Q: What does PET-OMat-S (machine-learned potential) give for HgPb2Sn3Te6 (C2/m) (remark: without LO-TO splitting)?
A: The top optical phonon is 109 cm⁻¹.

Q: What does PET-OMat-S (machine-learned potential) give for Cu4AuHf (F-43m) (at p = 2 GPa) (remark: without LO-TO splitting)?
A: The top optical phonon is 344 cm⁻¹.

Q: What does DFT (r2SCAN) give for HgCu2SiS4 (I-42m) (remark: without LO-TO splitting)?
A: The top optical phonon is 505 cm⁻¹.

Q: What does DFT (PBEsol) give for In4AgNi (P4/mmm) (remark: without LO-TO splitting)?
A: The top optical phonon is 190 cm⁻¹.

Task: estimate the HSE03 result for GaCo2Mg3 (P4/mmm) (remark: doubtful: it relaxed to a cell whose proportions differ from the given one's by over 8%; without LO-TO splitting).
Answer: top optical phonon 262 cm⁻¹

Task: estimate the DFT (r2SCAN) result for scandium sesquisulfide (C2/m) (remark: without LO-TO splitting).
Answer: top optical phonon 374 cm⁻¹

Q: What does PET-OMat-S (machine-learned potential) give for Nb2TaZrN4 (P4mm) (remark: without LO-TO splitting)?
A: The top optical phonon is 572 cm⁻¹.

Q: What does PET-MAD-S 1.6 (machine-learned potential) give for InCuSc2 (P4/mmm) (remark: without LO-TO splitting)?
A: The top optical phonon is 234 cm⁻¹.

Task: estimate the DFT (r2SCAN) result for SnB2ZrS3O3 (P1) (at the lattice parameters of PbB2ZrS3O3) (remark: without LO-TO splitting).
Answer: top optical phonon 1296 cm⁻¹

Q: What does PET-OMat-S (machine-learned potential) give for SnPb2CaTe4 (P2/m) (uniaxially strained by +2.4% along [001]) (remark: without LO-TO splitting)?
A: The top optical phonon is 156 cm⁻¹.

Q: What does PBEsol+SOC give for CuPd3 (Pm-3m) (remark: without LO-TO splitting)?
A: The top optical phonon is 237 cm⁻¹.

Q: What does DFT (PBEsol) give for Co5Ru (Cmmm) (remark: without LO-TO splitting)?
A: The top optical phonon is 262 cm⁻¹.

Q: What does MACE-MPA-0 (machine-learned potential) give for Cd2Ir (Fm-3m) (remark: without LO-TO splitting)?
A: The top optical phonon is 130 cm⁻¹.

Task: estimate the DFT (PBEsol) result for MgBa2Se2I2 (I4/mmm) (remark: without LO-TO splitting).
Answer: top optical phonon 300 cm⁻¹

Task: estimate the DFT (PBEsol) result for Ga2In3As2Sb3 (R3m) (remark: without LO-TO splitting).
Answer: top optical phonon 240 cm⁻¹

Task: estimate the DFT (PBEsol) result for SnCaAu2Se2Te2 (C2) (remark: without LO-TO splitting).
Answer: top optical phonon 222 cm⁻¹